Calculated properties

Calculations on MgZn4O5 (space group I-4m2) (-4.5% biaxial strain in the (100) plane, other dimensions held) with rigid-ion Morse (force field) yield an energy relative to the unstrained cell of 53.59 meV/atom and a mean in-plane stress, positive in tension of -17.85 GPa.